Simulation summary

Nb₄Pd₈TlInGa₂ in Fmmm by r2SCAN → average distance d_avg from Tl to the 12 nearest atoms 2.851 Å